DFT results

* WSnS3Se (space group P3m1): PW91 (remark: doubtful: it includes the strain energy of another functional's geometry) heat of formation -0.39 eV/atom